First-principles data

DFT-PBEsol run on orthorhombic MnFe₂Ga₃ (space group Cmmm, no. 65) finished: net moment = 0.98 μB/atom
PET-OMAD-S (machine-learned potential) run on orthorhombic ordered Si₀.₅Ge₀.₂₅Sn₀.₂₅ (space group Pmm2, no. 25), +4.5% (001) biaxial strain, out-of-plane dimension fixed (remark: without LO-TO splitting) finished: top optical phonon = 389 cm-1